Calculations on Ba2Pd6AlP (space group R-3m) with r²SCAN yield an ε_2^inter(0.5 eV) of 28, an ε_2^inter(0.75 eV) of 35, an ε_2^inter(1 eV) of 33, an ε_2^inter(1.25 eV) of 28, an ε_2^inter(1.5 eV) of 20 and an ε_2^inter(2 eV) of 16.